First-principles data

GdZr₇O₁₅F (space group P1) | r²SCAN | formation enthalpy -3.75 eV atom⁻¹